Calculated properties

## amorphous indium gallium zinc oxide with an atomic ratio of In:Ga:Zn = 2:1:2, In atom (with a share of the trapped electrons; neighbours O at 2.07, 2.12, 2.27 and 2.43 Å; nearest metal Zn at 2.56 Å; 2.67 Å from the defect) at interstitial H (charge -1; as a hydroxyl; nearest metals Zn at 2.4 Å, Zn at 2.5 Å, In at 2.7 Å, In at 2.9 Å and In at 3.0 Å)
LAK ΔSCF on r2SCAN geometries results
remark: not checked against measurements; a learned potential made the glass; it may ionize in a larger cell; metals trap two of the electrons, and in HSE06 such forms are almost never as stable as charge +1; includes a lasting rearrangement of the glass; without the cell's charged background, about 0.2 eV higher per unit of positive charge
In 3d core-level binding energy shift relative to the In average in the defect-free film: -0.81 eV